Simulation summary

revTPSS run on hcp holmium (remark: 4f moments left out) finished: spin moment of holmium = 0.00 μ_B [measured: ordered moment = 9.5 μB (hexagonal, for Ho, neutron diffraction)]